Task: estimate the transition-state theory on PBEsol with r2SCAN+rVV10's prefactor result for a homoepitaxial Cu adatom on Cu(100) under 3% biaxial compressive strain (remark: not checked against measurements).
Answer: rate per path of hopping in the easiest direction (25 °C) 1900 s⁻¹, rate per path of hopping in the easiest direction (100 °C) 140000 s⁻¹, rate per path of hopping in the easiest direction (250 °C) 1.8e+07 s⁻¹ and rate per path of hopping in the easiest direction (400 °C) 2.7e+08 s⁻¹

Q: What does transition-state theory on RPBE with r2SCAN+rVV10's prefactor give for a single Ru adatom on two layers of pseudomorphic Ru on Ir(111) (remark: not checked against measurements; the added element's arrangement is assumed)?
A: The rate per path of hopping in the easiest direction (25 °C) is 540 s⁻¹, the rate per path of hopping in the easiest direction (100 °C) is 54000 s⁻¹, the rate per path of hopping in the easiest direction (250 °C) is 1e+07 s⁻¹ and the rate per path of hopping in the easiest direction (400 °C) is 1.9e+08 s⁻¹.